DFT results

DFT-r2SCAN run on Al₃B₂P₅ [Imm2] finished: formation energy per atom = -0.44 eV/atom
PET-OMAD-S (machine-learned potential) run on Mg₃Sr₃As₄P₂ [P6̄2m] (remark: doubtful: the cells may differ in a second way, such as a distortion that only some of them made, so their differences needn't come from the stated change) finished: formation energy per atom = -0.76 eV/atom
PET-OMat-S (machine-learned potential) run on Y₄Co₂Pt₂BC [I4/mmm] finished: formation energy per atom = -0.61 eV/atom
SevenNet-l3i5 (machine-learned potential) run on CsRbTeF₆ [P3] finished: formation energy per atom = -2.55 eV/atom
SevenNet-l3i5 (machine-learned potential) run on strontium cadmium oxide (SrCdO₂) [R3̄m] finished: formation energy per atom = -1.88 eV/atom
MACE-MPA-0 (machine-learned potential) run on Lu2CuO4 [Cmce] finished: formation energy per atom = -2.74 eV/atom
DFT-HSE06 run on magnesium molybdate [I4₁/amd] (remark: doubtful: it includes the strain energy of another functional's geometry) finished: formation energy per atom = -2.22 eV/atom [experiment: MgMoO4 (C2/m): formation enthalpy -1401.2 kJ/mol, or -2.4205 eV/atom (298 K)]
DFT-HSE06 run on intermetallic HfZrZnIn [P4mm] finished: formation energy per atom = -0.24 eV/atom
DFT-PBEsol run on Zr₃HfTi₂Ge₂Si [Amm2] finished: formation energy per atom = -0.82 eV/atom
DFT (LDA) run on Cs₃KRb₂Au₃Br₃ [Cm] (remark: doubtful: it includes the strain energy of another functional's geometry) finished: formation energy per atom = -0.99 eV/atom
DFT-HSE06 run on intermetallic Au₂Al [P6̄2m] finished: formation energy per atom = -0.28 eV/atom [experiment: Au2Al (γ): formation enthalpy -104.7 kJ/mol, or -0.3617 eV/atom]
mBEEF run on cesium calcium arsenide (CsCaAs) [P4/nmm] finished: formation energy per atom = -0.98 eV/atom
DFT-HSE06 run on sodium cadmium zirconium oxide (Na₂CdZrO₄) [I4̄] finished: formation energy per atom = -2.13 eV/atom
DFT-HSE06 run on intermetallic Fe₃In [Pm3̄m] finished: formation energy per atom = 0.11 eV/atom
DFT-HSE06 run on scandium indium aluminum nitride (Sc₂In₂AlN₅) [R3m] (remark: doubtful: it includes the strain energy of another functional's geometry) finished: formation energy per atom = -0.94 eV/atom
DFT-r2SCAN run on Al₄PAsSb₂ [I4̄] finished: formation energy per atom = -0.45 eV/atom